Computed values

Crystal	Symmetry	Method	Volume [Å³ per atom]
Ag$_4$BeGa$_3$(SO$_4$)$_8$	P1	r2SCANh	12.2
Ti$_{15}$WS$_{32}$	R$\bar{3}$m	r2SCANh	19.7